Crystal, Case, Method, Remark, "Maximum energy along the proposed reaction path, relative to the gas-phase reactant [eV]"
the reaction HCOOH* → COOH* + H* on Ru(0001) precovered with 4.9 C2H5 per nm², 1.02 nm² cell, r2SCAN+rVV10//rev-vdW-DF2, "the same calculation in rev-vdW-DF2 missed its lab check on clean surfaces' barriers; the layer has a lower arrangement that the search missed; the search may have missed a lower arrangement of the layer; the barrier may be far too high, as the top wasn't joined to the reactant; any barrier to entering the layer is left out; no saddle, as the path falls straight to the products", -0.73
reaction Ir(EtCp)(CO)2* → Ir(CO)2* + (EtCp)* on Ir(111) precovered with 5.6 NH per nm², 1.61 nm² cell, RPBE//rev-vdW-DF2, "the layer has a lower arrangement that the search missed; the barrier may be too high, as the path starts above the reactants' lowest state; the layer rearranges into a higher form than its reference, and a lower one may exist; the search may have missed a lower arrangement of the layer; no saddle, and the path may rise further", 0.70